| compound | symmetry | system | method | result |
|---|---|---|---|---|
| CaIn2Ir4Ge4 | #121 | - | DFT (PBEsol) | softest optical mode frequency at q = 0 (negative if unstable) 63.80 1/cm |
| TlCuZrSe3(110) | #63 | t_film = 3.7 Å | DFT (LDA) | electron affinity (EA) 4.68 eV |